Formula & Case & Theory & Remark & (+1/0) charge transition level above the VBM of amorphous La$_2$O$_3$ [eV] \\
\hline
an O vacancy near the interface of amorphous La2O3 on amorphous HfO2 & 1.2 Å into the amorphous La2O3 from interface 1, at a site bonded to 1 Hf + 3 La & TASK & one site in one model; the same calculation in HSE06 missed its lab check & 3.40 \\